When Au<sub>2</sub>PbSb in Pmc2<sub>1</sub> is calculated with PBEsol, the magnetization M is 0.00 Bohr magnetons per atom.

When NiCuAu2 in P4/mmm is calculated with r2SCAN, the magnetization M is 0.00 Bohr magnetons per atom.

We ran r2SCAN on DyPd2Bi in Fm-3m, #225 (remark: 4f moments left out) and found that its magnetization M is 0.00 Bohr magnetons per atom.

When LiCa<sub>4</sub>B<sub>3</sub>N<sub>6</sub> in Im-3m is calculated with HSE06, the magnetization M is 0.00 Bohr magnetons per atom.

We ran PBEsol on TmPt<sub>4</sub>Al in I4/mmm (remark: 4f moments left out) and found that its magnetization M is 0.00 Bohr magnetons per atom.

When Ca<sub>4</sub>Si<sub>3</sub>O<sub>9</sub>(OH)<sub>2</sub> in Ama2 is calculated with r2SCAN, the magnetization M is 0.00 Bohr magnetons per atom.

We ran HSE06+D3 on ScHTeS in Cmc2<sub>1</sub> and found that its magnetization M is 0.00 Bohr magnetons per atom.

When KNa<sub>2</sub>Bi in Fm-3m is calculated with r²SCAN+rVV10, the magnetization M is 0.00 Bohr magnetons per atom.

We ran r2SCAN on LuYB2O6 in P-1 and found that its magnetization M is 0.00 Bohr magnetons per atom.

We ran HSE06 on Ba3TaCuAs4 in Pnma and found that its magnetization M is 0.00 Bohr magnetons per atom.

We ran r²SCAN+D4 on P-gold monobromide and found that its magnetization M is 0.00 Bohr magnetons per atom.

We ran r2SCAN on barium chloroplatinate in R-3 and found that its magnetization M is 0.00 Bohr magnetons per atom.

We ran PBEsol on LiPtBi in F-43m and found that its magnetization M is 0.00 Bohr magnetons per atom.

We ran r2SCAN on Be<sub>2</sub>Al<sub>4</sub>BC<sub>3</sub> in R-3m and found that its magnetization M is 0.00 Bohr magnetons per atom.

We ran r2SCAN on LiH in P42/mnm and found that its magnetization M is 0.00 Bohr magnetons per atom.

When K<sub>2</sub>Cd(SeO<sub>3</sub>)<sub>2</sub> in R-3m is calculated with r2SCAN, the magnetization M is 0.00 Bohr magnetons per atom.

We ran r2SCAN on KGa4 in I4/mmm and found that its magnetization M is 0.00 Bohr magnetons per atom.

We ran r²SCAN+rVV10 on Na<sub>3</sub>AgSn in P-6m2 and found that its magnetization M is 0.00 Bohr magnetons per atom.

When Ag2CdZn in P4/mmm is calculated with r2SCAN, the magnetization M is 0.00 Bohr magnetons per atom.

We ran r2SCAN on DyPd3Be2 in P6/mmm, #191 (remark: 4f moments left out) and found that its magnetization M is 0.00 Bohr magnetons per atom.

When LiNiBeSi in F-43m is calculated with r2SCAN, the magnetization M is 0.00 Bohr magnetons per atom.

When NaScO2 in I41/amd is calculated with r2SCAN, the magnetization M is 0.00 Bohr magnetons per atom.

When CaCu5-type YFe5 in P6/mmm is calculated with r2SCAN, the magnetization M is 2.03 Bohr magnetons per atom.

When CaCdS2 in R-3m is calculated with HSE06, the magnetization M is 0.00 Bohr magnetons per atom.